Calculated properties

Crystal, System, Functional, Nearest surface Ir distance from adsorbate N [Å], Nearest surface Ir distance from adsorbate O [Å], Nitrogen–nitrogen bond length in the adsorbate [Å], Intra-adsorbate N–O bond length [Å]
N2O on the methylcyclopentadienyl-modified Ir(111) slab (initial MeCp surface density 1.9 per nm²), lateral cell area: 1.61 nm², rev-vdW-DF2, 2.01, 2.06, 1.21, 1.37